Simulation summary

1. amorphous InGaZnO4 quenched at 3 K/ps, In atom (bonded to 6 O at 2.05 to 2.30 Å), non-defective cell, melt-quench realization 4: r²SCAN (remark: such values missed their lab check, which had only other elements; a learned potential made the glass) quadrupole coupling C_Q of ¹¹⁵In -110 MHz, field-gradient asymmetry η 0.88
2. bare Ru(0001), surface Ru atom (bonded to 9 Ru, and to C of the adsorbate; 0.1 Å above the adsorbate-free surface's top heavy atom) beside reacted Mo(C6H6)2 (split into C12H10Mo (on Ru) and 2 × H (on Ru)), coverage 0.99 per nm²: r2SCAN on r2SCAN+rVV10 geometries (remark: other products may be lower) Bader charge of Ru (ground state) 0.05 e, Bader charge of Ru (with the core hole, counting its charge) -0.22 e